Calculated properties

Fr6RaCl8 (Fm-3m) was studied in r²SCAN+rVV10, where its average Fr Bader charge equals 0.87 e, its average Ra Bader charge equals 1.62 e and its average Cl Bader charge equals -0.86 e.
Within r²SCAN + SOC, BaCaTe2 (R-3m) is found to have a depth of the split-off band below the valence-band maximum of 0.85 eV, an energy separation of the spin-split valence bands of 0.00 meV, a valence-band spin-splitting strength α$_{v}$ of 0.00 eV Å, a spin-splitting energy ΔE (CB) of 0.00 meV and a spin-splitting parameter α of the conduction band of 0.00 eV Å.
CrMnRhGa (F$\bar{4}$3m, No. 216) was studied in r2SCAN meta-GGA, where its Re ε$_{r}$ at 633 nm wavelength equals 4.9 and its Im(ε) at 633 nm equals 21.
Within r²SCAN+rVV10, C6H11BrN2O (P-1) is found to have an elastic constant C$_{44}$ of 11.6 GPa, an elastic constant C$_{55}$ of 3.4 GPa, an elastic constant C$_{66}$ of 4.5 GPa, an elastic constant C$_{14}$ of -1.5 GPa, an elastic constant C$_{15}$ of 1.0 GPa and an elastic constant C$_{16}$ of -0.3 GPa.
ordered LiSn$_{0.5}$Ge$_{0.5}$Br$_{3}$ (R3, No. 146) was studied in r²SCAN+rVV10, where its effective mass of electrons equals 1.10 m_e.
Within r2SCAN meta-GGA, LaPd$_{2}$GeP (I4mm, No. 107) is found to have an occupation n_4s per Ge atom of 1.3, a germanium 4s band centre (filled states only, Fermi level at zero) of -9.01 eV, an occupation n_4p per Ge atom of 2.8, a germanium 4p band centre (filled states only, Fermi level at zero) of -3.49 eV, an occupation n_3p per P atom of 3.6 and a phosphorus 3p band centre (filled states only, Fermi level at zero) of -4.10 eV.
Bi$_{3}$O$_{3}$(PO$_{4}$) (C2/m, No. 12) was studied in r2SCAN meta-GGA, where its effective mass of electrons equals 0.55 m_e.
Within r2SCAN meta-GGA, Sr$_{3}$ZnGa$_{3}$ (C2/m, No. 12) is found to have a Fermi-level DOS projected onto Sr 4d orbitals (per eV per Sr atom) of 0.55, a Fermi-level DOS projected onto Zn 3d orbitals (per eV per Zn atom) of 0.012, a Fermi-level DOS projected onto Ga 4s orbitals (per eV per Ga atom) of 0.021 and a Fermi-level DOS projected onto Ga 4p orbitals (per eV per Ga atom) of 0.80.
Ba2MgIn2As4 (C2/m) was studied in r²SCAN+rVV10, where its band-gap shift per unit pressure equals -8.0 meV/GPa, its calculated band gap volume deformation potential equals 0.36 eV, its calculated dE_g^dir/d ln V equals -1.22 eV and its bulk modulus B equals 45.0 GPa.
Pt$_{8}$GaAl$_{2}$ (Immm, No. 71) was studied in r2SCAN meta-GGA, where its avg. Bader vol. (Pt) equals 18.5 Å3, its avg. Bader vol. (Ga) equals 10.0 Å3 and its avg. Bader vol. (Al) equals 4.5 Å3.
Within r2SCAN meta-GGA, ScRh$_{2}$Si (Cmcm, No. 63) is found to have a ρλ figure of merit along the worst transport axis of 16.7 ×10⁻¹⁶ Ω m².
MoBi$_{2}$S (C2/m, No. 12) was studied in r²SCAN+rVV10, where its ρλ figure of merit along the worst transport axis equals 202 ×10⁻¹⁶ Ω m².